Computed values

Crystal & Symmetry & Theory & Remark & ΔHf [eV per atom] \\
\hline
Au₃In₄ & No. 166 & MACE-MPA-0 (machine-learned potential) & - & -0.17 \\
Cs₂SnZn₂Te₄ & No. 12 & DFT-LDA & - & -0.65 \\
YNi₂B₂ & No. 15 & OFR2 & doubtful: it includes the strain energy of another functional's geometry & -0.61 \\
ordered Ga₀.₇₅Al₀.₂₅P & No. 6 & DFT-LDA & doubtful: it includes the strain energy of another functional's geometry & -0.44 \\
In₂Ge₂ScGaTe₆ & No. 5 & SCAN+rVV10 & doubtful: it includes the strain energy of another functional's geometry & -0.37 \\
TiWGe₂Si₂ & No. 22 & r2SCAN+SOC & - & -0.21 \\
ordered CaGe₀.₅Si₀.₅ & No. 38 & HSE & doubtful: it includes the strain energy of another functional's geometry & -0.60 \\
KNaTeBr₄Cl₂ & No. 5 & DFT-LDA & doubtful: it relaxed to a cell whose proportions differ from the given one's by over 8% & -1.28 \\